DFT results

We ran r²SCAN+rVV10 on a C atom (in C8H13Pt; bonded to 3 C and Pt) of the adsorbed product of the step Pt(MeCp)Me3 → Pt(MeCp)Me2* + Me* on bare Rh(111) (coverage 1.01 per nm²) (remark: the product may have lower forms) and found that its shortest bond length C-C is 1.42 Å, its longest bond length C-C is 1.48 Å, its bond length C-Pt is 2.38 Å and its height above the adsorbate-free surface's top heavy atom is 4.1 Å.

We ran r²SCAN+rVV10 on a C atom (bonded to 3 C, and to W of the surface) of intact adsorbed benzaldehyde on bare W(110) surface (θ = 0.88 nm⁻²) and found that its shortest bond length C-C is 1.45 Å, its longest bond length C-C is 1.46 Å, its bond length C-W (to the surface) is 2.18 Å and its height above the adsorbate-free surface's top heavy atom is 2.2 Å.